Computed values

IrTe2 [P-3m1], (11-20) surface, 9.8 Å film by DFT (PBE) => specific surface energy 0.80 J/m^2
InCu3O2 [R-3m], (0001) surface, 9.7 Å film by RPBE (remark: doubtful: it includes the strain energy of another functional's geometry) => specific surface energy 0.13 J/m^2
Al₅As₂Sb₃(100) surface [I-4m2, No. 119], d_slab = 8.5 Å by LAK (remark: doubtful: it includes the strain energy of another functional's geometry) => specific surface energy 0.70 J/m^2
HfWCN(11-20) surface [P3m1, No. 156], d_slab = 8.9 Å by DFT (LDA) (remark: doubtful: it includes the strain energy of another functional's geometry) => specific surface energy 3.41 J/m^2